Calculated properties

1. trigonal cadmium zinc selenide (CdZn2Se3) (#156): MACE-MPA-0 (machine-learned potential) bulk modulus 50 GPa
2. NaCuCoTeSe (P3m1), on the lattice of NaCuMnTeSe: SOGGA magnetic moment 0.5 μB/atom
3. trigonal sodium titanium chloride (NaTi2Cl6) (#162): DFT (PBEsol) (remark: doubtful: it relaxed to a cell whose proportions differ from the given one's by over 8%) formation energy -1.7 eV/atom
4. monoclinic indium scandium nitride (In3Sc2N5) (#12), +3% uniaxial strain along [001]: r2SCAN meta-GGA electron effective mass 0.19 m_e
5. triclinic zirconium tin platinum selenide (ZrSnPt2Se8) (#1), +1% biaxial strain in the (001) plane: HSE06 hybrid DFT theoretical smallest direct gap 1.524 eV
6. rhombohedral LaFCl2 (#160), +1% uniaxial strain along [1-100]: vdW-DF2 hole mass (harmonic mean over directions) 1.171 m_e, energy relative to the unstrained cell 0.465 meV/atom, uniaxial stress, positive in tension 0.654 GPa
7. monoclinic sodium indium arsenide (NaInAs) (#12): PET-MAD-S 1.6 (machine-learned potential) lowest optical phonon at the zone centre (negative if imaginary) 72.09 cm⁻¹
8. LiInO2 (R-3m): DFT (PBEsol) (remark: without LO-TO splitting) highest zone-center phonon 811 cm-1
9. chalcopyrite zinc germanium diarsenide (#122), at 2 GPa: HSE06 hybrid DFT lattice constant a 5.643 Å, lattice constant c 11.11 Å, density 5.405 g/cm³, mean distance to the nearest neighbour 2.425 Å, shortest distance from Zn to its first shell of neighbours 2.442 Å, longest distance from Zn to its first shell of neighbours 2.442 Å [experiment: ZnGeAs2 (chalcopyrite, I-42d) at ambient pressure: a = 5.672, c = 11.153 Å (298 K), density 5.325 g/cm³ (298 K, X-ray)]
10. orthorhombic Pt-Ni-Ag-Al compound Pt2Ni3AgAl6 (#38): PET-OMat-S (machine-learned potential) lowest optical phonon at the zone centre (negative if imaginary) 54.57 cm⁻¹
11. Au2In2Sn (P-3m1): DFT (PBEsol) formation energy -0.2 eV/atom
12. cubic strontium tin sulfide (Sr3SnS4) (#221): MN15 volume 27 Å³/atom